Calculated properties

According to r2SCAN, Ni16Mn6As7 [Fm-3m] has a real dielectric function ε_1(633 nm) of -1.3.
According to r2SCAN, MgAlF6 [Fm-3m] has a real dielectric function ε_1(633 nm) of 1.0 and an absorptive part ε_2 of the complex permittivity for 633 nm light of 0.25.
According to r2SCAN, PtV3C [R-3m] has a real dielectric function ε_1(633 nm) of 4.0 and an absorptive part ε_2 of the complex permittivity for 633 nm light of 24.
According to r2SCAN, CoMn2B2 [Cmmm] has a real dielectric function ε_1(633 nm) of -0.64.
According to r2SCAN, WTa [Fd-3m] has a real dielectric function ε_1(633 nm) of -0.65.
According to r²SCAN+U, CoEu2BaO5 [Immm] has a real dielectric function ε_1(633 nm) of 4.2 and an absorptive part ε_2 of the complex permittivity for 633 nm light of 0.63.
According to r2SCAN, Co13La [Fm-3c] has a real dielectric function ε_1(633 nm) of -4.9.
According to r2SCAN, CuAl2-type Fe2B has a real dielectric function ε_1(633 nm) of 2.3.